hexagonal Al5C3N(0001) on cubic InP(110) / r2SCAN+rVV10 / interface separation energy: 0.506 J m⁻² / minimum distance across the interface d_min: 2.50 Å / interface dipole barrier: -0.592 eV
Zn0.4375Cd0.5625Se/Hg0.1875Cd0.6875Mg0.125S0.875Se0.125 on InP(001) / HSE06+SOC / conduction-band offset (Hg0.1875Cd0.6875Mg0.125S0.875Se0.125 minus Zn0.4375Cd0.5625Se): -0.267 eV / valence-band offset (Zn0.4375Cd0.5625Se minus Hg0.1875Cd0.6875Mg0.125S0.875Se0.125): 0.407 eV / calculated bandgap of Zn0.4375Cd0.5625Se: 1.68 eV / calculated bandgap of Hg0.1875Cd0.6875Mg0.125S0.875Se0.125: 1.82 eV
HfSe2 monolayer/In(101) / r2SCAN+rVV10 / unrelaxed work of separation W_sep: 0.470 J m⁻² / interfacial spacing: 3.08 Å / WF of the contact: 3.92 eV / vacuum-level shift ΔE_vac upon sheet adsorption: 0.942 eV
monoclinic La2O7Y2 [C2/m], partner: Ag(001), face: (0 0 1) / r2SCAN+rVV10 / DFT (r2SCAN+rVV10) work of adhesion to the silver (001) surface: 1.11 J m⁻²
fcc Cu(111) on rock-salt MgO(100) / r2SCAN+rVV10 (remark: this method failed a lab check: work of separation) / interface separation energy: 0.781 J m⁻²
cubic SrF2(110) on a tetragonal BaTiO3(110) substrate / r2SCAN+rVV10 with HSE06 band edges / valence-band offset (SrF2 minus BaTiO3): -3.11 eV / conduction-band offset (SrF2 minus BaTiO3): 2.68 eV
Sr on amorphous Al2O3 / r2SCAN meta-GGA (remark: a learned potential made the glass; this method failed a lab check: effective work function on HfO₂) / EWF: 3.34 eV
SnSe monolayer/Sb(01-12) / r2SCAN+rVV10 / unrelaxed work of separation W_sep: 0.456 J m⁻² / interfacial spacing: 3.33 Å / WF of the contact: 4.22 eV / vacuum-level shift ΔE_vac upon sheet adsorption: -0.0454 eV
tetragonal Cd3GeO5 [P4/nmm] / derived from HSE06 and from an estimate of the branch point (r2SCAN) / shifted charge neutrality level (CNL) relative to the CBM: 0.72 eV
Pt(001) deposited on Al-ended LiAlO2(101) / r2SCAN+rVV10 / interfacial separation: 1.75 Å
La/amorphous SiO2 / r2SCAN with HSE06 band edges (remark: a learned potential made the glass; doubtful) / p-SBH: 6.01 eV
In0.3125Ga0.6875As/In0.25Al0.75As heterojunction, pseudomorphic on In0.25Al0.75As(001) / HSE06+SOC / conduction-band offset (In0.25Al0.75As minus In0.3125Ga0.6875As): 0.710 eV / valence-band offset (In0.3125Ga0.6875As minus In0.25Al0.75As): 0.417 eV / calculated bandgap of In0.3125Ga0.6875As: 0.801 eV / calculated bandgap of In0.25Al0.75As: 1.93 eV
hexagonal MoTe2(0001) on monoclinic ZnSiO3(110) / r2SCAN+rVV10 / interface separation energy: 0.402 J m⁻² / minimum distance across the interface d_min: 2.93 Å / interface dipole barrier: -0.658 eV
fcc Ag(111) on tetragonal Hf5Te4(110) / r2SCAN+rVV10 / interface separation energy: 1.30 J m⁻² / minimum distance across the interface d_min: 2.89 Å / contact potential difference (CPD): 1.04 eV
orthorhombic Pd3B(001) on orthorhombic AlGaN2(100) [wurtzite (11-20)], lattice match 3 / r2SCAN+rVV10 / minimum distance across the interface d_min: 1.41 Å / interface dipole barrier: 0.272 eV
hexagonal Ta5N6(10-12) on trigonal SrSb2O6(10-11) / r2SCAN+rVV10 / minimum distance across the interface d_min: 1.96 Å / interface dipole barrier: -0.808 eV
Hf3TaO [Pm-3m] / r2SCAN meta-GGA / density: 13.93 g/cm3 / ΔE vs. competing phases: 94 meV atom⁻¹ / cohesive energy Ec: 7.06 eV per atom / density of states at the Fermi level: 0.43 per eV per atom
cubic SrF2(111) on an orthorhombic SiS2(100) substrate / r2SCAN+rVV10 with HSE06 band edges / valence-band offset (SrF2 minus SiS2): -2.39 eV / conduction-band offset (SrF2 minus SiS2): 2.80 eV
I41/amd HfSiO4(101) on Fd-3m C(100) / r2SCAN+rVV10 with HSE06 band edges / valence-band offset (HfSiO4 minus C): -2.69 eV
monoclinic Nb2Se(100) on hexagonal AlN(10-10) / r2SCAN+rVV10 (remark: this method failed a lab check: work of separation) / interface separation energy: 1.53 J m⁻²
In2AsP(001) contacted by RhSi / r2SCAN meta-GGA / energy per unit interface area: 1.23 J m⁻²
MoS2 monolayer/Pb(100) / r2SCAN+rVV10 / unrelaxed work of separation W_sep: 0.386 J m⁻² / interfacial spacing: 3.21 Å / WF of the contact: 3.97 eV / vacuum-level shift ΔE_vac upon sheet adsorption: 0.590 eV
SiO2(001) [P4_12_12] on tetragonal Ba2OTe(001), lattice match 2 / r2SCAN+rVV10 / interface separation energy: 0.519 J m⁻² / minimum distance across the interface d_min: 2.50 Å / interface dipole barrier: 1.62 eV
rhombohedral Al4C3(0001) on an orthorhombic P(010) substrate / r2SCAN+rVV10 with HSE06 band edges / valence-band offset (Al4C3 minus P): -0.391 eV / conduction-band offset (Al4C3 minus P): 1.36 eV